Computed values

When a neutral Ni vacancy in L12 FeNi3 (Pm-3m) (32-atom cell) is calculated with DFT-PBEsol, the DOS within ~0.4 eV of E$_{F}$ is 0.862 states/eV per atom, the electron spin polarization in an energy window around E$_{F}$ is -55.49 %, the total magnetic moment per cell is 37.15 Bohr magnetons and the highest spin moment of any atom is 2.877 Bohr magnetons.

When a neutral W vacancy in W2MoSi6 (Fmmm) (27-atom cell, from the pure elements) is calculated with r2SCAN+SOC (remark: doubtful: it includes the strain energy of another functional's geometry), the energy of formation is 3.60 eV.

When Co (Fm-3m) is calculated with DFT-PBE, the unit cell dimension a is 3.520 Å. When it is measured, a = 3.55 Å (fcc, 298 K).

When a neutral gadolinium-on-lithium antisite (GdLi) in LiGdSe$_{2}$ (R$\bar{3}$m) (calculated in a cell of 28 atoms) is calculated with r2SCAN+D4 (remark: doubtful), the total magnetic moment per cell is 56.74 Bohr magnetons and the highest spin moment of any atom is 7.034 Bohr magnetons.

When a phosphorus-on-carbon substitution (PC) (next to 2 Mo, 3 Ta and 1 W) in ordered TaW$_{0.5}$Mo$_{0.5}$C$_{2}$ (C2) (1 in every 12 substituted) is calculated with DFT-PBEsol, the substitutional energy is -0.09 eV.

When a (10-10) film of PtSn (about 7 Å thick, with In for the outermost Sn) is calculated with DFT-PBEsol, the calculated bandgap is 0.00 eV.

We ran DFT-PBE on a neutral vacant scandium site (VSc) in ScInAlN$_{3}$ (P3m1) (calculated in a cell of 24 atoms) (remark: doubtful: the moment doesn't fit the electron count, so bands are partly filled on this k-mesh) and found that its total magnetic moment per cell is 2.261 Bohr magnetons and its highest spin moment of any atom is 0.446 Bohr magnetons.

We ran DFT-PBEsol on CuInSSe (P3m1) (remark: without LO-TO splitting) and found that its highest Γ-point phonon frequency is 277 cm-1.

We ran DFT (LDA) on ordered LiBa$_{0.5}$Ca$_{0.5}$H$_{3}$ (Fm$\bar{3}$m) and found that its static relative permittivity is 58.7.

We ran DFT-PBEsol on B20 AuBe(001) surface (4.7 Å thick) and found that its electron work function is 4.84 eV.

When a freestanding sheet of NbMo$_{2}$S$_{3}$Se$_{3}$ (Cm) (1-layer slab) is calculated with DFT (LDA) (remark: doubtful), the electron work function is 5.71 eV.

When cadmium pyrovanadate (Cd$_{2}$V$_{2}$O$_{7}$) (C2/m) is calculated with DFT-HSE06, the calculated largest eigenvalue gap in the neighborhood of the Fermi level is 3.910 eV and the calculated E$_{gap}$ (HOMO-LUMO) is 3.910 eV.

We ran DFT-PBEsol on CuSn$_{4}$(110) surface (Ccce) (11.3 Å thick) (remark: doubtful: it includes the strain energy of another functional's geometry) and found that its surface formation energy is 0.65 J/m^2.

We ran DFT (LDA) on a (110) slab of caesium chloride (CsCl) (Pm$\bar{3}$m) (14.0 Å thick) and found that its electron affinity χ is 1.12 eV.

We ran DFT-PBE on an indium-on-magnesium substitution (InMg) in MgFeB$_{4}$ (P6/mmm) (1 in every 4 substituted) and found that its substitutional energy is 2.52 eV.

We ran PBE+D4 on a freestanding sheet of BiSb$_{3}$Se$_{2}$Te$_{4}$ (Cm) (1-layer slab) and found that its electron band mass is 0.10 m_e.